| compound | case | method | remark | Zr 3d5/2 XPS binding energy referred to the vacuum level of the surface before adsorption and calibrated to a single measured peak [eV] |
|---|---|---|---|---|
| hydroxylated monoclinic ZrO2(-111), with 4.5 bridging OH per nm² | Zr atom (in C5H6OZr; bonded to O and 5 C, and to 3 O of the surface) of the adsorbed product of the step (O)2Zr(C5H5)(NMe2)* + H2O → (O)2Zr(C5H5)(OH)* + HNMe2 (earlier: ZrCp(NMe2)3 binds at O-H and loses NMe2 as HNMe2, then the grafted group loses NMe2 as HNMe2 to another O-H), coverage 0.75 per nm² | HSE06 ΔSCF on r2SCAN+rVV10 geometries | its lab check passed, but had no case like this; its calibration, in a metal, may not carry over; the product may have lower forms; less sure for a transition metal in a compound | 185.80 |